Computed values

## tricarbonyl(1,3-cyclohexadiene)ruthenium adsorbed on Ru(0001), with a full layer of H in fcc hollows, 0.99 intact molecules per nm²
r²SCAN+rVV10 results
shortest non-bonded adsorbate H to surface Ru distance: 3.01 Å